Simulation summary

At the PET-OMat-S (machine-learned potential) level, LuCuNI [P3m1] shows a heat of formation of -0.85 eV atom⁻¹.